Simulation summary

Compound	Symmetry	Case	Method	Remark	Result
substitutional Br at the Ru site 4.2 Å below the Ru/Si-terminated (110) surface of CsCl-type RuSi	-	-	BEEF-vdW on rescaled rev-vdW-DF2 geometries	the same calculation in rev-vdW-DF2 missed its lab check on pure metals	substitution energy (Br taken from gaseous HBr minus ½ H2, Ru returned to solid Ru) 7.05 eV
Cu<sub>2</sub>O(100) with a bridging OH density of 5.6 nm⁻², as a model of the native oxide on Cu	-	reaction Mo(MeCp)(CO)2(NO) → C8H6MoNO3* + H* (by C-H scission; Mo(MeCp)(CO)2(NO) = dicarbonyl(methylcyclopentadienyl)(nitrosyl)molybdenum), 1.43 nm² cell	HSE06-D3(BJ)//r2SCAN+rVV10	not checked against measurements	reaction energy (from the separated reactants to the adsorbed products, with the surface annealed) -0.12 eV
beta-silicon nitride	-	iron at an interstitial site (Fe<sub>i</sub>), net spin 3 μB at charge -1 and 2 μB at charge -2, in a metastable form at charge -1	HSE06 hybrid DFT	the carrier changes its orbital on the way; such barriers missed their lab check, and real ones can be far lower	Marcus capture barrier (electron capture at charge -1) 0.00 eV; Marcus capture barrier (hole capture at charge -2) 1.95 eV
Ir<sub>4</sub>YB<sub>4</sub>	#86	r2SCAN structure	HSE06 + Boltzmann transport with a constant mean free path	the same calculation in r2SCAN missed its lab check; so anisotropic that a polycrystal's value can lie far from the mean	apparent carrier density from the size of the mean Hall coefficient at 295 K 0.346 ×10²² cm⁻³; Hall mobility at 295 K per nm of mean free path 5.52 cm²/(V s)
InGaZnO4	P2/m	interstitial N, Ga and Zn ordered in rows, charge +2, spin 1/2, about Cs symmetry, nucleus: O with 1 N at 1.36 Å and 1 Ga at 1.95 Å, 1.36 Å from the atom with the most spin	HSE06 hybrid DFT	-	isotropic ¹⁷O hyperfine coupling a -15.6 MHz; axial ¹⁷O hyperfine coupling b (A∥ = a + 2b) -22.2 MHz; quadrupole coupling eQVzz/h of ¹⁷O -11.4 MHz; field-gradient asymmetry η 0.11; net spin on the atom (in its Voronoi cell) 0.113 electrons; net s spin on the atom (in its PAW sphere) 0.002 electrons
transition state of the gas-phase reaction Mo(MeCp)(CO)2(NO) + C6H5OH → Mo(OC6H5)(CO)2(NO) + MeCpH	-	singlet path; second reactant: a molecular model of a phenolic hydroxyl; surface modeled: an oxidised carbon mask, or a resist; MeCpH: 1-methylcyclopentadiene	ωB97X-D3(BJ)	-	magnitude of the imaginary frequency 1077 cm-1; total Hirshfeld charge on the first reactant's atoms 0.12 e
the gas-phase dissociation YOF⁻ → YO + F⁻	-	-	ωB97M-V//ωB97X-D3(BJ)	not checked against measurements	dissociation energy at 0 K 3.79 eV
TiN (titanium mononitride)	#225	freestanding (100) thin film (t = 2.33 nm), 11 atomic layers, 300 K, current along [001]	PBEsol on rescaled r2SCAN geometries	not checked against measurements	ballistic conductance per width 33.3 G₀/nm; ballistic conductance per cross-sectional area 1.12 ×10¹⁵ S/m²; ratio to the bulk's ballistic conductance per area 0.985; ratio to the bulk's conductivity (at the same constant relaxation time) 0.925
polar Pca2₁ Hf<sub>0.5</sub>Zr<sub>0.5</sub>O<sub>2</sub> containing Al on 6.25% of cation sites together with compensating O-site vacancies on 1.56% of O sites	-	(001) film at +2% biaxial strain, one quasi-random Hf15Zr15Al2O63 cell	r2SCAN+rVV10	-	effective coordination number of Al 4.8; mean bond length of Al 1.894 Å; effective coordination number of Hf 6.4; mean bond length of Hf 2.130 Å; effective coordination number of Zr 6.3; mean bond length of Zr 2.142 Å
α-quartz silicon dioxide	-	silicon-site phosphorus (P<sub>Si</sub>), charge 0, spin 1/2, about C2 symmetry, nucleus: O with 1 P at 1.59 Å and 1 Si at 1.63 Å, 1.59 Å from the atom with the most spin, mean of 2 alike	HSE06 hybrid DFT	this charge is never the stable one	isotropic ¹⁷O hyperfine coupling a -20.4 MHz; axial ¹⁷O hyperfine coupling b (A∥ = a + 2b) -4.36 MHz; quadrupole coupling eQVzz/h of ¹⁷O -7.73 MHz; field-gradient asymmetry η 0.36; net spin on the atom (in its Voronoi cell) 0.026 electrons; net s spin on the atom (in its PAW sphere) 0.002 electrons
Rh (rhodium metal)	#225	substitutional Sc on the Rh site at the 1/2⟨110⟩ edge dislocation, Burgers vector 1/2⟨110⟩, line along ⟨112⟩, glide plane (111), one defect per 9.3 Å of line	GGA-PBEsol	-	distance from Sc to its nearest atom (in the bulk) 2.7 Å; Löwdin charge of Sc (in the bulk) 0.28 e
gas-phase dipolar dissociation e⁻ + Mn(CO)₃ → Mn(CO)₂⁻ + CO⁺ + e⁻	-	-	ωB97M-V//ωB97X-D3(BJ)	not checked against measurements; a ground state's spin is unsure; spin-contaminated	thermochemical threshold energy at 0 K 14.40 eV
bare Ru(0001)	-	reaction Ta(NtBu)(NMe2)3 → Ta(NtBu)(NMe2)2* + NMe2* (Ta(NtBu)(NMe2)3 = (tert-butylimido)tris(dimethylamido)tantalum) at a full inhibitor layer of (dimethylamino)trimethylsilane (bound by SiMe3(NMe2) → SiC5H14N* + ½ H2; 1.9 per nm²), less one molecule per cell,, 1.57 nm² cell, gas at 10 Pa	transition-state theory on rev-vdW-DF2//r2SCAN+rVV10	not checked against measurements; an unconfirmed saddle; the product can fall back, so it assumes a further step that takes 1 s; with estimated vibrations	log10 of the net rate per site in s⁻¹, ignoring competing reactions (150 °C) -1.4; log10 of the net rate per site in s⁻¹, ignoring competing reactions (250 °C) -2.8; log10 of the net rate per site in s⁻¹, ignoring competing reactions (350 °C) -5.4
rs-AlN with 16.7 cation% B	-	stress-free, one quasi-random Al40B8N48 cell	r2SCAN+rVV10	-	mean Bader charge of Al 2.54 e; mean Bader charge of B 2.26 e; mean Bader charge of N -2.49 e
TaC	Fm-3m	Mn on Ta's site, rich limits set by the pure elements or spontaneous vacancies, ignoring other compounds	r2SCAN meta-GGA	not checked against measurements	solution energy (Ta-rich, Mn from bulk Mn) 1.03 eV; solution energy (C-rich, Mn from bulk Mn) 0.40 eV
electron-induced heterolytic cleavage IrO<sub>2</sub>Cl<sub>2</sub> → IrO<sub>2</sub>Cl⁺ + Cl⁻ in the gas phase	-	-	r2SCAN-D4//ωB97X-D3(BJ)	not checked against measurements	thermochemical threshold energy at 0 K 8.20 eV